First-principles data

formula	space group	case	method	largest atomic spin magnetic moment [μB]
Mg1 Ni1 O6 Ti2	#146	(0001) in-plane biaxial strain of +1%	DFT-HSE06	1.708